Computed values

Q: What does r²SCAN+D4 give for a P-for-S substitution in tetragonal Be<sub>2</sub>SSe in P-4m2 (1 out of 16)?
A: The net spin magnetization integrated over the cell is 1 μB and the largest on-site spin moment is 0.292 μB.

Task: estimate the LDA result for neutral H at an interstitial site in rhombohedral YCd<sub>2</sub>BiO<sub>6</sub> in R3 (30-atom host supercell) (remark: doubtful).
Answer: net spin magnetization integrated over the cell 0.000 μB and largest on-site spin moment 0.000 μB